- Zr₂NbTe₂ (space group I4/mmm): rVV10 mass per unit volume 6.974 g/cc, average nearest-neighbor distance 2.988 angstrom, lattice constant a 3.722 angstrom, cell parameter along the c axis 18.24 angstrom, average of the 9 shortest interatomic distances from the Zr site 3.061 angstrom
- ordered Hf₀.₅Zr₀.₅C (space group P4/mmm): PBEsol mass per unit volume 9.779 g/cc, average nearest-neighbor distance 2.319 angstrom, avg. distance from Zr to its 6 NNs 2.319 angstrom, avg. distance from Hf to its 6 NNs 2.319 angstrom
- Rb₂TaMnF₆ (space group Fm3̄m): HSE06 mass per unit volume 5.351 g/cc, average nearest-neighbor distance 2.314 angstrom, lattice constant a 8.646 angstrom, average of the 6 shortest interatomic distances from the Ta site 2.205 angstrom
- CuAuHgSiSe₄ (space group I4̄): r2SCAN mass per unit volume 6.989 g/cc, average nearest-neighbor distance 2.408 angstrom, lattice constant a 5.869 angstrom, cell parameter along the c axis 11.11 angstrom, avg. distance from Cu to its 4 NNs 2.402 angstrom, avg. distance from Au to its 4 NNs 2.600 angstrom